Simulation summary

According to hybrid DFT (HSE06), a random alloy of Cu2ZnGeS3.583Se0.417 (I-42m) has a gaps to the conduction edge at other points (zone-boundary point k = (0.5, 0.5, 0)) of 1.74 eV.
At the DFT (r2SCAN) level, a (011)-oriented surface of rhodium iridium germanide (Rh3IrGe4) (#6) (outermost layer 2 Ge, subsurface 2 Rh) shows a work function of 4.63 eV.
According to DFT (r2SCAN), a (100)-oriented surface of La-Mg-Ni compound LaMgNi4 (#216) (outermost layer Mg, subsurface 2 Ni) has a work function of 3.50 eV.
At the r2SCAN+rVV10 with HSE06 band edges level, the selenium vacancy in Ge4Se3S (#2) (Wyckoff position 2i (0.3, 0.3, 0.35)) (remark: further charges may be stable) shows an emission width at 300 K (electron capture at charge +2) of 0.30 eV.
According to r2SCAN+U, a (111)-oriented surface of scandium chromium fluoride (ScCrF6) (#225) (outermost layer a half layer of Cr, subsurface 3 F, from the bulk band edges) has an ionization potential of 8.82 eV.
According to DFT (r2SCAN), a (100)-oriented surface of Y-Cu compound Y5Cu3 (#123) (outermost layer a half layer of Y2Cu2, subsurface Y3Cu) has a tensile surface stress averaged over directions of 0.0 N/m.
According to DFT (r2SCAN), a (301)-oriented surface of Co-Ni compound Co5Ni4 (#139) (outermost layer Co5Ni4, subsurface Co5Ni4) has a tensile surface stress averaged over directions of 2.2 N/m.
At the r2SCAN with HSE06 band edges level, interstitial bismuth in bismuth molybdenum oxide (Bi10Mo3O24) (#5) (remark: further charges may be stable) shows a zero phonon line (hole capture at charge +1) of 2.15 eV, a relaxation energy (hole capture at charge +1) of 0.66 eV, a mean phonon energy (hole capture at charge +1) of 39 meV, a classical barrier to nonradiative capture (hole capture at charge +1) of 0.83 eV, an emission peak if radiative (hole capture at charge +1) of 1.48 eV and an emission width at 300 K (hole capture at charge +1) of 0.48 eV.
At the hybrid DFT (HSE06) level, a (10-1)-oriented surface of cesium aluminum arsenide (Cs3AlAs2) (#14) (outermost layer Cs, subsurface Cs and 2 Cs, from the bulk band edges) shows an electron affinity of 0.57 eV.
According to r2SCAN+rVV10, C6H4N4O3Zn (P21/c) has a layer thickness between outermost nuclei of 8.21 Å, a layer spacing in the crystal of 7.92 Å and a shortest contact between layers of 2.30 Å.
At the hybrid DFT (HSE06) level, a random alloy of Ba1.286Sr0.714In2O5 (Ima2) shows a computed band gap with spin-orbit coupling of 2.26 eV, a computed least direct gap of 2.26 eV and a computed gap bowing of -0.12 eV.
At the r2SCAN with HSE06 band edges level, an antimony atom occupying a germanium lattice site in Ca2Ge7O16 (#117) (Wyckoff position 8i (0.07, 0.19, 0.49)) (remark: further charges may be stable) shows a zero phonon line (hole capture at charge -1) of 3.65 eV, a relaxation energy (hole capture at charge -1) of 1.54 eV, a mean phonon energy (hole capture at charge -1) of 54 meV, a lower bound on the Huang Rhys factor (hole capture at charge -1) of 28.6, a classical barrier to nonradiative capture (hole capture at charge -1) of 0.73 eV and an emission peak if radiative (hole capture at charge -1) of 2.11 eV.